| Compound | Functional | Remark | log10 of the forward rate constant in s⁻¹ at 200 °C | log10 of the forward rate constant in s⁻¹ at 300 °C | log10 of the forward rate constant in s⁻¹ at 400 °C | log₁₀(k_−1/s⁻¹), reverse step, per site with θ = 1 for each reacting adsorbate, T = 300 °C |
|---|---|---|---|---|---|---|
| dissociation of adsorbed CH₃CH into adsorbed CH₃ and CH on the (101) surface of θ-CuAl₂, Al/Cu-terminated | harmonic transition-state theory on RPBE//rev-vdW-DF2 | the surface itself rearranges | -4.5 | -1.5 | 0.6 | -0.3 |